Computed values

Crystal, Space group, System, Functional, Result
rock-salt hafnium carbide, Fm-3m, "Pt dopant on a Hf site, site fraction 1/16", r2SCAN meta-GGA, density of states within about 0.4 eV of the Fermi level 0.122 states/eV per atom
Hf2Ni4ZnAl, P-3m1, "Pb dopant on an Al site, site fraction 1/4", HSE06 hybrid DFT, density of states within about 0.4 eV of the Fermi level 0.458 states/eV per atom
MnWN2, P6_3/mmc, -, DFT-LDA, density of states within about 0.4 eV of the Fermi level 0.459 states/eV per atom; spin polarisation near the Fermi level -1.93 %; largest spin moment on one atom 2.224 μB
vanadium dioxide(R), -, -, r²SCAN+rVV10, density of states within about 0.4 eV of the Fermi level 0.458 states/eV per atom; spin polarisation near the Fermi level 99.52 %; largest spin moment on one atom 0.954 μB